| compound | system | theory | remark | thermochemical threshold energy at 0 K [eV] |
|---|---|---|---|---|
| gas-phase ion-pair formation e⁻ + ZnMe(NC4H8) → Zn(NC4H8)⁺ + CH3⁻ + e⁻ | ligand: pyrrolidino | B2GP-PLYP-D3(BJ)//ωB97X-D3(BJ) | not checked against measurements | 10.22 |
| the gas-phase dissociative electron attachment e⁻ + Nb(NtBu)H2 → Nb(NtBu)H + H⁻ | - | r2SCAN-D4//ωB97X-D3(BJ) | not checked against measurements | 2.24 |